Calculated properties

Compound & Case & Theory & Initial-state Bader charge of Ge (no core hole) [e] & Bader charge on Ge in the core-hole state, including the charge of the hole [e] \\
\hline
Ge(100)-(2×1) with one OH and one H coadsorbed on each dimer in a non-alternating arrangement along the row & surface Ge atom (bonded to O and 3 Ge; 1.7 Å below the surface's top heavy atom; one of 4 alike) & r²SCAN on r²SCAN+rVV10 geometries & 0.64 & 0.40 \\